According to r2SCAN meta-GGA, BrFeO3Sr2 in P4/nmm has a D_calc of 4.96 g/cc, a formation energy with respect to competing phases of -18 meV per atom and a cohesive energy per atom of 5.12 eV per atom. At the r2SCAN meta-GGA level, CsAg2Sb2 in P4/mmm shows a D_calc of 6.21 g/cc, a formation energy with respect to competing phases of 43 meV per atom, a cohesive energy per atom of 2.54 eV per atom and a density of states at the Fermi level of 0.24 per eV per atom. According to r2SCAN meta-GGA, molybdenum diphosphide in Cmc2_1 has a D_calc of 5.92 g/cc, a formation energy with respect to competing phases of -21 meV per atom, a cohesive energy per atom of 4.69 eV per atom and a density of states at the Fermi level of 0.17 per eV per atom. At the r2SCAN meta-GGA level, Al9Ce2Cr2Mn6 in R-3m shows a D_calc of 5.03 g/cc, a cohesive energy per atom of 3.75 eV per atom and a density of states at the Fermi level of 0.633 per eV per atom. According to r2SCAN+U, FeO3Sc in P6_3/mmc has a D_calc of 4.38 g/cc and a formation energy with respect to competing phases of 33 meV per atom. At the r2SCAN+rVV10 level, C6Cl2Hf3Ta4 in P-3m1 shows a D_calc of 11.74 g/cc, a formation energy with respect to competing phases of 46 meV per atom, a cohesive energy per atom of 7.91 eV per atom and a density of states at the Fermi level of 0.21 per eV per atom. At the r2SCAN meta-GGA level, Ti2Hg2C in P63/mmc shows a D_calc of 10.15 g/cc, a cohesive energy per atom of 4.11 eV per atom and a density of states at the Fermi level of 0.335 per eV per atom. According to r2SCAN meta-GGA, BiIn2O6Rb in R-3 has a D_calc of 5.45 g/cc, a formation energy with respect to competing phases of 37 meV per atom and a cohesive energy per atom of 4.01 eV per atom. According to r2SCAN+rVV10, FeI2Rb3Se2 in I-4m2 has a D_calc of 4.51 g/cc, a formation energy with respect to competing phases of 74 meV per atom and a cohesive energy per atom of 3.21 eV per atom. At the DFT (PBE) level, P2Sr2Zn in Cmc2_1 shows a D_calc of 3.93 g/cc and a cohesive energy per atom of 3.22 eV per atom. At the r2SCAN meta-GGA level, FePt(CN)2 in R-3m shows a D_calc of 7.29 g/cc, a formation energy with respect to competing phases of 340 meV per atom, a cohesive energy per atom of 5.64 eV per atom and a density of states at the Fermi level of 0.28 per eV per atom. According to DFT (PBE), B2LuNi in Pnma has a D_calc of 9.44 g/cc, a formation energy with respect to competing phases of 87 meV per atom, a cohesive energy per atom of 5.88 eV per atom and a density of states at the Fermi level of 0.49 per eV per atom.